Calculated properties

- corundum (aluminium oxide), complex of a missing oxygen atom and lanthanum on the aluminum site, charge -1, spin 1/2, about C1 symmetry, nucleus: O with 4 Al at 1.85 to 2.08 Å, 2.95 Å from the atom with the most spin: HSE06 ¹⁷O HFC principal value A_ii (lowest in magnitude) -27.1 MHz, ¹⁷O principal hyperfine coupling constant (middle by magnitude) -27.3 MHz, largest-magnitude principal value of the ¹⁷O hyperfine tensor -38.6 MHz, core spin-polarisation contribution to A_iso(¹⁷O) 2.54 MHz
- HfO2 (Pca21), C on O's site next to Ti on Hf's site, charge +1, spin 1/2, on the O site with 3 Hf at a mean 2.10 Å, about C1 symmetry, nucleus: O with 1 C at 1.41 Å, 2 Hf at 2.18 to 2.42 Å and 1 Ti at 2.20 Å, 1.41 Å from the atom with the most spin: HSE06 (remark: this charge is never the stable one; the electron may be partly the host's own) ¹⁷O HFC principal value A_ii (lowest in magnitude) 4.12 MHz, ¹⁷O principal hyperfine coupling constant (middle by magnitude) 6.18 MHz, largest-magnitude principal value of the ¹⁷O hyperfine tensor -37.5 MHz, core spin-polarisation contribution to A_iso(¹⁷O) 10.9 MHz
- monoclinic zirconium oxide (P2_1/c, No. 14), complex of titanium on the zirconium site and silicon on the zirconium site, charge +1, spin 1/2, about C1 symmetry, nucleus: O with 3 Zr at 2.03 to 2.21 Å, 2.79 Å from the atom with the most spin: HSE06 (remark: a lower, rearranged state exists) ¹⁷O HFC principal value A_ii (lowest in magnitude) -0.15 MHz, ¹⁷O principal hyperfine coupling constant (middle by magnitude) -0.29 MHz, largest-magnitude principal value of the ¹⁷O hyperfine tensor -12.7 MHz, core spin-polarisation contribution to A_iso(¹⁷O) 3.36 MHz